compound	space group	case	theory	computed E_gap [eV]	measured
Zn2Sn3Te5	R3m	-	DFT-HSE06	0.7	-
W5Si3Te3Se7S6	Pm	-	DFT-HSE06	1.8	-
Mg2Ti3O8	P-1	no spin	PBE0	5.4	-
K₂Se₂	P-62m	-	DFT-HSE06	1.7	-
MgAl2Te4	Amm2	-	DFT-HSE06	1.3	-
CuAu-ordered AlGaAs₂	P-4m2	-	r2SCAN+rVV10	1.5	-
BaGa2O4	P-31m	-	r2SCANh	4.5	-
MoHfKCsN₄	P2₁3	-	DFT-r2SCAN	2.3	-
Zr₂Sc₃N₄	R-3m	-	DFT-r2SCAN	0.0	-
Ru₆Mn₂N	P-3m1	-	DFT-r2SCAN	0.0	-
Sn₂PbGeTe₄	Cm	-	DFT-HSE06	0.7	-
CsCl-type AgMg	-	-	DFT-r2SCAN	0.0	band gap = 0 eV (metallic, no gap)
GeSi₂As₃	Cmc2₁	-	r2SCAN+rVV10	0.5	-
Sr3Al2Si3O12	Ia-3d	-	DFT-HSE06	6.4	-
Al₁₆ScN₁₇	Cmc2₁	-	DFT-HSE06	4.4	-
TlK₂AsTe₃	P2₁3	-	r2SCAN+rVV10	1.3	-
TiGe7O16	P2/m	-	DFT-HSE06	3.2	-
α-MoO₃	-	-	DFT-r2SCAN	2.4	optical gap = 3.05 eV (direct edge, optical spectra)
Ga₂CaGe₂As₂	R-3m	-	DFT-HSE06	0.6	-
SiC	R-3m	-	DFT-HSE06	1.8	SiC (2H, P63mc): band gap = 3.2 eV
Ba3Ru2O10	Cm	-	DFT-HSE06	2.0	-
chalcopyrite ZnSnAs2	I-42d	-	HSE06+D3	0.9	band gap = 0.7 eV
VNbTiO₆	P2₁	-	DFT-HSE06	2.2	-
Al₃Ga₃SrBa₃O₁₂Te	R3	-	DFT-HSE06	3.3	-